1. GaP, gallium–phosphorus divacancy, charge +1, spin 1/2, about Cs symmetry, nucleus: P with 4 Ga at 2.36 to 2.38 Å, 3.86 Å from the atom with the most spin, mean of 2 alike: HSE06 (remark: the isotropic part lacks core polarization) eigenvalue of A(³¹P) closest to zero 15.3 MHz, ³¹P A-tensor principal component of second-largest magnitude 16.3 MHz, largest-magnitude eigenvalue of A(³¹P) 69.1 MHz